DFT results

With PBEsol at r²SCAN's lattice, we obtain for the sodium–aluminum complex (Na_Zn–Al_Zn) in cubic zinc sulfide (charge 0, Cs symmetry) (remark: the defect has a further local mode, which wasn't calculated) a ⟨d(Al–S)⟩ (defect Al, 4 neighbors, 64-site cell, 1 k-point) of 2.279 Å.